{"compound": "AgMgBa", "space_group": "#129", "method": "DFT-HSE06", "C33 [GPa]": 23.35, "C44 [GPa]": 10.60, "Hill-averaged Poisson ratio": 0.311, "aggregate compressional wave velocity VP [km s⁻¹]": 2.700, "polycrystalline transverse sound velocity [km s⁻¹]": 1.414, "ΘD (elastic) [K]": 147.0}
{"compound": "MgCu2SiSe4", "space_group": "I-42m", "method": "DFT-PBEsol", "C33 [GPa]": 82.86, "C44 [GPa]": 33.20, "Hill-averaged Poisson ratio": 0.341, "aggregate compressional wave velocity VP [km s⁻¹]": 4.586, "polycrystalline transverse sound velocity [km s⁻¹]": 2.253, "ΘD (elastic) [K]": 270.6}
{"compound": "Mn3Si4", "space_group": "I4/mmm", "method": "DFT-PBEsol", "C33 [GPa]": 428.3, "C44 [GPa]": 81.89, "Hill-averaged Poisson ratio": 0.297, "aggregate compressional wave velocity VP [km s⁻¹]": 7.884, "polycrystalline transverse sound velocity [km s⁻¹]": 4.239, "ΘD (elastic) [K]": 636.6}
{"compound": "W2P3", "space_group": "#187", "method": "DFT-PBEsol", "C33 [GPa]": 458.5, "C44 [GPa]": 96.16, "directionally averaged bare plasma frequency [eV]": 3.228, "Drude ħω_p (ab-plane component) [eV]": 3.595, "c-axis Drude plasma frequency [eV]": 2.324, "directionally averaged resistivity–mean free path product [10⁻¹⁶ Ω m²]": 23.82}
{"compound": "Ca2SeH2", "space_group": "#139", "method": "BEEF-vdW", "C33 [GPa]": 85.24, "C44 [GPa]": 14.29, "Hill-averaged Poisson ratio": 0.270, "aggregate compressional wave velocity VP [km s⁻¹]": 5.017, "polycrystalline transverse sound velocity [km s⁻¹]": 2.816, "ΘD (elastic) [K]": 359.4}
{"compound": "In3PAs2", "space_group": "#139", "method": "DFT-PBEsol", "C33 [GPa]": 162.1, "C44 [GPa]": 20.42, "Hill-averaged Poisson ratio": 0.306, "aggregate compressional wave velocity VP [km s⁻¹]": 4.252, "polycrystalline transverse sound velocity [km s⁻¹]": 2.247, "ΘD (elastic) [K]": 267.5}
{"compound": "V2Se3", "space_group": "#167", "method": "DFT-PBEsol", "remark": "not the ground state; doubtful", "C33 [GPa]": 165.6, "C44 [GPa]": 101.0, "Hill-averaged Poisson ratio": 0.345}
{"compound": "Co2Sn3", "space_group": "P-3m1", "method": "DFT-HSE06", "C33 [GPa]": 219.4, "C44 [GPa]": 63.87, "Hill-averaged Poisson ratio": 0.402, "aggregate compressional wave velocity VP [km s⁻¹]": 4.187, "polycrystalline transverse sound velocity [km s⁻¹]": 1.698, "ΘD (elastic) [K]": 221.8}
{"compound": "MgLaAg2Ga2", "space_group": "P-3m1", "method": "DFT-PBEsol", "C33 [GPa]": 100.4, "C44 [GPa]": 34.44, "Hill-averaged Poisson ratio": 0.305, "aggregate compressional wave velocity VP [km s⁻¹]": 4.170, "polycrystalline transverse sound velocity [km s⁻¹]": 2.208, "ΘD (elastic) [K]": 268.6}
{"compound": "MoTaN2", "space_group": "#150", "method": "DFT-PBEsol", "C33 [GPa]": 613.8, "C44 [GPa]": 132.8, "Hill-averaged Poisson ratio": 0.351, "aggregate compressional wave velocity VP [km s⁻¹]": 6.364, "polycrystalline transverse sound velocity [km s⁻¹]": 3.053, "ΘD (elastic) [K]": 460.5}
{"compound": "Zn3Be2S4Se", "space_group": "#119", "method": "PBE0", "C33 [GPa]": 124.9, "C44 [GPa]": 56.04, "Hill-averaged Poisson ratio": 0.273, "aggregate compressional wave velocity VP [km s⁻¹]": 6.006, "polycrystalline transverse sound velocity [km s⁻¹]": 3.359, "ΘD (elastic) [K]": 423.7}
{"compound": "MoZrSeTe3", "space_group": "#156", "method": "rVV10", "C33 [GPa]": 44.00, "C44 [GPa]": 8.01, "Hill-averaged Poisson ratio": 0.308}